r2SCAN+rVV10 gives CrTlS2 (No. 166) a density of 6.53 g/cm³, an energy above competing phases of 9 meV/atom and a cohesive energy of 3.91 eV/atom. r2SCAN+U gives CuMn2AlO6 (Ibca) a volume of 9.7 Å³ per atom. r2SCAN+rVV10 gives Cd8K16Te15 (No. 1) a volume of 37.6 Å³ per atom. DFT-r2SCAN predicts that Pt2PdNi (No. 123) has a shear modulus of 91 GPa and a Young's modulus of 241 GPa. DFT-r2SCAN gives Ta2ScC3 (No. 12) a volume of 11.4 Å³ per atom. the study of doping limits (r2SCAN+rVV10, against HSE06's band edges) predicts that SnHgAg2Se2S2 (No. 5) has a n-type doping limit below the conduction-band bottom of -0.05 eV and a p-type doping limit above the valence-band top of 0.29 eV. DFT-r2SCAN predicts that Sn4Co3Sc9 (No. 221) has a density of 5.41 g/cm³, an energy above competing phases of 165 meV/atom, a cohesive energy of 4.40 eV/atom and a states at Fermi level of 0.37 per eV per atom. DFT-r2SCAN gives Zn3BePt4 (No. 123) a volume of 13.4 Å³ per atom. DFT-HSE06 predicts that perovskite GaGdO3 has a calculated band gap of 5.71 eV. DFT-r2SCAN gives Ti3Sc4N5 (No. 194) a bulk modulus of 185 GPa. r2SCAN+rVV10 predicts that Ti7C4Bi3 (No. 71) has a volume of 16.1 Å³ per atom. DFT-PBEsol predicts that Sc2Tc3Ga (P63/mmc) has a volume of 16.4 Å³ per atom. DFT-r2SCAN gives the (100) surface of Mg2HgAs2 (Ibca) (remark: perhaps lowered by a distortion) a surface energy of 0.61 J/m². DFT-r2SCAN predicts that Mg2NiF6 (P42/mnm) has a bulk modulus of 111 GPa. DFT-r2SCAN predicts that U3Zr2C5 (C2/m) has a magnetic moment of 0.00 μB per atom. DFT-r2SCAN gives ScZrMnAl3 (P-3m1) a volume of 17.6 Å³ per atom.